Simulation summary

Li2GeO3 in Cmc21 by G0W0 from r2SCAN (with r2SCAN's spin-orbit coupling added) => calculated ΔEg (direct minus fundamental, SOC-corrected G0W0) 0.03 eV
Ga3Zr2 in Fdd2, no. 43 by linear response in r2SCAN => λep 0.36
Mg2IrH4 in C2/m by anisotropic Eliashberg theory in r2SCAN => superconducting transition temperature from anisotropic Eliashberg theory with the r2SCAN functional 5.6 K
half-Heusler HfRhSb in F-43m by DFT-r2SCAN => mass density 10.89 g/cm³, decomposition energy ΔEd (compound minus competing phases) -299 meV atom⁻¹, cohesive energy (E_coh) 5.84 eV atom⁻¹
sulvanite-type Cu3TaS4 in P-43m by r2SCAN with independent particles and HSE06's gap => electronic contribution to the relative permittivity at the independent-particle level 6.07, V-number 11.7, spread in the absorption edge across light polarizations 0.00 eV, theoretical maximum solar cell efficiency for a film 500 nm thick 1.2 %, α(589 nm) 0.00 per μm
AuAlBr4 in P-42c by DFT-r2SCAN => net magnetic moment μ 0.00 Bohr magnetons per atom
Na2CO3 in C2, no. 5 by DFT-r2SCAN => mass density 2.61 g/cm³, cohesive energy (E_coh) 4.92 eV atom⁻¹; vs lab value: Na2CO3 (C2/m): cohesive energy = 2809.5 kJ/mol (298 K); Na2CO3 (monoclinic, C2/m): density = 2.533 g/cm³ (293 K)
SrSnGeSe3S in Ama2 by DFT-r2SCAN => atomic volume 27.9 Å^3/atom